Simulation summary

When Sc2GeSiO7 (Cm) (+3% shear strain between [010] and [001]) is calculated with rigid-ion Morse (force field), the strain energy is 3.246 meV per atom and the shear stress is 2.855 GPa. We ran PET-OMAD-S (machine-learned potential) on lead hafnium tantalum oxide (Pb2HfTaO6) (P4/mmm) (-1% biaxial strain parallel to (001)) and found that its strain energy is 3.339 meV per atom and its average in-plane normal stress (+ tensile, − compressive) is -4.038 GPa. When a 2D form of Sb2Se2Te (under an in-plane biaxial strain of +2.25%) is calculated with MACE-MPA-0 (machine-learned potential), the strain energy is 6.201 meV per atom and the average in-plane stress σ2D (+ tensile, − compressive) is 1.404 N/m. When M'-type TaYO4 (+1% strain applied along the [001] axis) is calculated with PET-OMAD-S (machine-learned potential), the strain energy is 0.865 meV per atom and the uniaxial stress (+ tensile, − compressive) is 2.316 GPa. When hafnium zirconium tin selenide (HfZrSnSe6) (P3m1) (+2% equibiaxial strain in (0001), other strain components zero) is calculated with PET-OMat-S+D3(BJ) (machine-learned potential), the strain energy is 8.678 meV per atom and the average in-plane normal stress (+ tensile, − compressive) is 2.705 GPa. We ran PET-MAD-S 1.6+D3(BJ) (machine-learned potential) on cubic TaBiBa2O6 (Fm-3m) ([001] axis strained by +1.5%, remaining dimensions unchanged) and found that its strain energy is 2.917 meV per atom and its uniaxial stress (+ tensile, − compressive) is 3.844 GPa. We ran PBE+D3(BJ) on WNbS3Se (C2/m) (+0.75% biaxial strain parallel to (100)) and found that its strain energy is 1.286 meV per atom and its average in-plane normal stress (+ tensile, − compressive) is 1.729 GPa. When a 2D form of WSSe (under an in-plane biaxial strain of -0.8%) is calculated with DFT-r2SCAN, the strain energy is 2.220 meV per atom and the average in-plane stress σ2D (+ tensile, − compressive) is -1.419 N/m. We ran DFT-PBEsol on ordered Hf0.75Zr0.25O2 (I-42m) (+1% strain applied along the [001] axis) and found that its strain energy is 0.881 meV per atom and its uniaxial stress (+ tensile, − compressive) is 3.002 GPa. We ran MACE-MPA-0 (machine-learned potential) on GeSi2O6 (C2) (-0.8% uniaxial strain along [001]) and found that its strain energy is 0.247 meV per atom and its uniaxial stress (+ tensile, − compressive) is -0.730 GPa. We ran DFT-PBE on magnesium aluminum niobium oxide (Mg4AlNbO8) (I-4) ([001], [100] shear strain component = +3.38%) and found that its strain energy is 2.495 meV per atom and its shear stress is 1.830 GPa. When Pu2C3-type La2C3 (-0.5% strain applied along the [111] axis) is calculated with MACE-MPA-0 (machine-learned potential), the strain energy is 0.137 meV per atom and the uniaxial stress (+ tensile, − compressive) is -0.516 GPa. We ran DFT-PBE on beta-quartz SiO2 ([11-20], [1-100] shear strain component = +3%) and found that its strain energy is 2.189 meV per atom and its shear stress is 1.663 GPa. We ran PET-OMat-S (machine-learned potential) on Ag2NiSn intermetallic (Pmn21) (-1.6% biaxial strain parallel to (010)) and found that its strain energy is 1.668 meV per atom and its average in-plane normal stress (+ tensile, − compressive) is -0.889 GPa. When GeZrO4 (P21/m) (-1% uniaxial strain along [010]) is calculated with SevenNet-l3i5 (machine-learned potential), the strain energy is 0.601 meV per atom and the uniaxial stress (+ tensile, − compressive) is -1.618 GPa. When lead zirconium titanium oxide (Pb3ZrTi2O9) (Cmm2) (+1.2% strain applied along the [010] axis) is calculated with DFT-PBE, the strain energy is 0.801 meV per atom and the uniaxial stress (+ tensile, − compressive) is 1.427 GPa. We ran PET-OMAD-S (machine-learned potential) on gallium aluminum arsenide (Ga5AlAs6) (P3m1) (-1.2% biaxial strain parallel to (0001)) and found that its strain energy is 3.048 meV per atom and its average in-plane normal stress (+ tensile, − compressive) is -1.823 GPa. We ran MACE-MPA-0 (machine-learned potential) on KTiS2 (R-3m) (-1.5% biaxial strain in the (11-20) plane) and found that its strain energy is 3.661 meV per atom and its average in-plane normal stress (+ tensile, − compressive) is -1.913 GPa. We ran DFT-PBEsol on Pb2HfZrO6 (P4mm) (+1% biaxial strain in the (100) plane) and found that its strain energy is 2.241 meV per atom and its average in-plane normal stress (+ tensile, − compressive) is 2.594 GPa. When MnCoNi6 (P4/mmm) (+1.6% biaxial strain in the (001) plane) is calculated with MEAM (force field), the strain energy is 3.746 meV per atom and the average in-plane normal stress (+ tensile, − compressive) is 3.323 GPa. When In3AsSb2 (Imm2) (+1.5% biaxial strain parallel to (001)) is calculated with PET-OMAD-S (machine-learned potential), the strain energy is 2.549 meV per atom and the average in-plane normal stress (+ tensile, − compressive) is 0.821 GPa. When Ga3P2As (Cc) (-3% biaxial strain in the (001) plane) is calculated with GFN1-xTB (tight binding), the strain energy is 19.27 meV per atom and the average in-plane normal stress (+ tensile, − compressive) is -4.761 GPa. When Ru2Ir2Cu3Al7 intermetallic (P4mm) (-2.4% biaxial strain parallel to (100)) is calculated with PET-OMAD-S (machine-learned potential), the strain energy is 11.46 meV per atom and the average in-plane normal stress (+ tensile, − compressive) is -5.927 GPa. We ran PET-OMat-S (machine-learned potential) on ordered W0.5Mo0.5N (P63/mmc) (+1.5% equibiaxial strain in (0001), other strain components zero) and found that its strain energy is 12.11 meV per atom and its average in-plane normal stress (+ tensile, − compressive) is 12.24 GPa.